DFT results

We ran PET-OMat-S (machine-learned potential) on Ba$_2$V$_3$O$_9$ [P2$_1$] (uniaxial [001] strain of +1.5%) and found that its min. optical phonon freq. at Γ (imag. as negative) is 54.74 cm-1.
When MgIn [P4/mmm] is calculated with hybrid DFT (HSE06), the min. optical phonon freq. at Γ (imag. as negative) is 136.2 cm-1.
When In$_7$Zn$_2$ [P$\bar{3}$1m] (lattice fixed to that of In$_7$Pb$_2$) is calculated with DFT (r2SCAN), the min. optical phonon freq. at Γ (imag. as negative) is -36.81 cm-1.
We ran DFT (PBEsol) on TiNb2B4 [Immm] and found that its min. optical phonon freq. at Γ (imag. as negative) is 203.3 cm-1, its electron-phonon coupling strength λ is 0.185 and its electronic mean free path at T = 300 K is 21.16 nm.
We ran PET-OMAD-S (machine-learned potential) on TaVN2 [P321] and found that its min. optical phonon freq. at Γ (imag. as negative) is 155.1 cm-1.
We ran DFT (PBEsol) on Ru$_3$Al$_2$Si [P4/mmm] and found that its min. optical phonon freq. at Γ (imag. as negative) is 106.7 cm-1.
When Ca3NBi [P63/mmc] (on the lattice of Ca3NSb) is calculated with PET-MAD-S 1.6 (machine-learned potential), the min. optical phonon freq. at Γ (imag. as negative) is 61.31 cm-1.
We ran DFT (r2SCAN) on BaPtZn [P6$_3$/mmc] and found that its min. optical phonon freq. at Γ (imag. as negative) is 48.87 cm-1, its phonon-limited in-plane resistivity ρ$_{ab}$ at 300 K is 14.27 μΩ-cm, its phonon-induced electrical resistivity in the c direction at 300 K is 24.41 μΩ-cm, its electron-phonon coupling strength λ is 0.235 and its electronic mean free path at T = 300 K is 14.26 nm.
We ran DFT (r2SCAN) on ZnIn2SnO6 [R3] (+1.2% uniaxial strain along [0001]) and found that its min. optical phonon freq. at Γ (imag. as negative) is 108.8 cm-1, its ⟨ε$_∞$⟩ is 4.369 and its n$_{avg}$ (long-wavelength limit, mean over directions) is 2.090.
When CsLaSe$_2$ [P$\bar{3}$m1] is calculated with DFT (PBEsol), the min. optical phonon freq. at Γ (imag. as negative) is 40.00 cm-1, the ⟨ε$_∞$⟩ is 5.443, the orientation-averaged phonon thermal conductivity at 300 K is 1.607 W/mK, the lattice thermal conductivity perpendicular to the c axis at 300 K is 1.916 W/mK, the lattice thermal conductivity parallel to c (300 K) is 0.990 W/mK and the orientation-averaged phonon thermal conductivity at 300 K for isotopically pure material is 1.614 W/mK.
When HfTiMnAu [P4mm] (on the lattice of HfTiMnNi) is calculated with hybrid DFT (HSE06), the min. optical phonon freq. at Γ (imag. as negative) is 131.0 cm-1.
We ran r2SCAN+D3(BJ)-ATM on Sr$_4$Po$_3$S [Pm$\bar{3}$m] and found that its min. optical phonon freq. at Γ (imag. as negative) is -40.26 cm-1, its ⟨ε$_∞$⟩ is 5.682, its n$_{avg}$ (long-wavelength limit, mean over directions) is 2.384 and its birefringence (n$_e$ − n$_o$) is 0.000.
When Mg2PbGeBi4 [I-4] is calculated with DFT (r2SCAN), the min. optical phonon freq. at Γ (imag. as negative) is 22.51 cm-1.
When In$_4$GaP$_2$Sb$_3$ [R3m] ((0001)-plane biaxial strain: -1%) is calculated with SevenNet-l3i5+D3(BJ) (machine-learned potential), the min. optical phonon freq. at Γ (imag. as negative) is 18.50 cm-1.
When BeCdGeS3O [P1] (under biaxial strain of +2% in the (010) plane, other dimensions fixed) is calculated with DFT (PBEsol), the min. optical phonon freq. at Γ (imag. as negative) is 81.31 cm-1, the ⟨ε$_∞$⟩ is 5.881 and the n$_{avg}$ (long-wavelength limit, mean over directions) is 2.425.
When Ba$_2$CdO$_3$ [P$\bar{3}$m1] is calculated with PET-MAD-S 1.6 (machine-learned potential), the min. optical phonon freq. at Γ (imag. as negative) is 59.41 cm-1.
When FrBrCl [C2/m] is calculated with PET-MAD-S 1.6+D3(BJ) (machine-learned potential), the min. optical phonon freq. at Γ (imag. as negative) is 27.40 cm-1.
We ran rVV10 on Pt$_3$SSe$_2$Te$_3$ [P3m1] and found that its min. optical phonon freq. at Γ (imag. as negative) is 26.56 cm-1.
When enargite-type Cu$_3$PS$_4$ ((010)-plane biaxial strain: -0.5%) is calculated with DFT (PBEsol), the min. optical phonon freq. at Γ (imag. as negative) is 66.20 cm-1.
When SrIn2O4 [Pnma] is calculated with MACE-MPA-0 (machine-learned potential), the min. optical phonon freq. at Γ (imag. as negative) is 64.10 cm-1.
When YLuCu$_2$Te$_4$ [P2/m] is calculated with DFT (PBEsol), the min. optical phonon freq. at Γ (imag. as negative) is 44.04 cm-1.
When Hf3TaN3 [R3m] is calculated with DFT (r2SCAN), the min. optical phonon freq. at Γ (imag. as negative) is 62.38 cm-1.
When NiMoO$_3$ [R$\bar{3}$] ((0001)-plane biaxial strain: +2%) is calculated with PET-OMat-S (machine-learned potential) (remark: doubtful: it relaxed to a cell whose proportions differ from the given one's by over 8%), the min. optical phonon freq. at Γ (imag. as negative) is 29.53 cm-1.
When Ti3InZn2 [P4/mmm] is calculated with PET-OMAD-S (machine-learned potential), the min. optical phonon freq. at Γ (imag. as negative) is 88.85 cm-1.
When HfPtNiSi2 [I-4m2] is calculated with DFT (r2SCAN), the min. optical phonon freq. at Γ (imag. as negative) is 47.99 cm-1.
When PdSbAs [Pmn2$_1$] is calculated with optB88-vdW, the min. optical phonon freq. at Γ (imag. as negative) is 77.12 cm-1.
When YTaN$_2$ [R$\bar{3}$m] is calculated with hybrid DFT (HSE06), the min. optical phonon freq. at Γ (imag. as negative) is 127.5 cm-1.
When Hf$_2$RuSi$_2$ [Immm] is calculated with DFT (r2SCAN), the min. optical phonon freq. at Γ (imag. as negative) is 130.0 cm-1.
We ran PET-OMat-S (machine-learned potential) on InGaPSb [P2$_1$/m] (lattice fixed to that of InAlPSb) and found that its min. optical phonon freq. at Γ (imag. as negative) is 20.10 cm-1.
When γ-TiCu (+4.5% [100]/[001] shear strain) is calculated with EAM (force field), the min. optical phonon freq. at Γ (imag. as negative) is 162.1 cm-1.
We ran DFT (PBEsol) on LaTiBiO6 [P312] and found that its min. optical phonon freq. at Γ (imag. as negative) is 71.49 cm-1, its ⟨ε$_∞$⟩ is 5.544 and its n$_{avg}$ (long-wavelength limit, mean over directions) is 2.355.
When TiZrTa$_2$Si$_2$ [I4mm] is calculated with DFT (r2SCAN), the min. optical phonon freq. at Γ (imag. as negative) is 135.1 cm-1.